Q: What does r²SCAN ΔSCF on r²SCAN+rVV10 geometries give for a surface Ir atom (bonded to 9 Ir, and to Cl and Mo of the adsorbate; 1.1 Å below the adsorbate-free surface's top heavy atom) beside reacted MoCl5 (split into Cl4Mo (on Ir and O) and Cl (on Ir)) on Ir(111) slab with a p(2×2) array of O adatoms in threefold fcc positions (¼ monolayer) (coverage = 0.98/nm2) (remark: its lab check passed, but had no case like this; other products may be lower)?
A: The Ir 4f7/2 binding energy (referenced to the Fermi level, calibrated to one measured line) is 60.47 eV, the binding energy offset of the iridium 4f7/2 photoemission peak from the substrate's own peak is -0.34 eV, the Ir 4f7/2 XPS shift due to initial-state effects, measured from the substrate's own peak is -0.37 eV and the core-hole screening contribution to the Ir 4f7/2 BE shift relative to the substrate signal is 0.03 eV.